First-principles data

r²SCAN+rVV10 predicts that BuSH adsorbed on bare anatase TiO2(101) (coverage 0.86 per nm², intact) has a shortest bond from adsorbate S to surface Ti of 2.71 Å, a shortest hydrogen bond (S-H···O, from the adsorbate's H to the acceptor) of 2.24 Å and a largest change in S-C bond length on adsorption of 0.014 Å.
r²SCAN+rVV10 gives BH₃ adsorbate on a hydroxylated monoclinic ZrO₂(1̄11) surface with a bridging OH coverage of 4.5 per nm² (coverage 0.75 per nm², intact) (remark: not checked against measurements; counts from the monomer, though the vapour can be largely dimers; a bond of the surface opens) an adsorption energy (negative if bound) of -2.23 eV.